Calculated properties

PBEsol predicts that MgZn5O6 (space group P31m) (+1% biaxial strain in the (10-10) plane) has an energy relative to the unstrained structure of 1.245 meV/atom and a mean in-plane stress (negative in compression) of 1.847 GPa.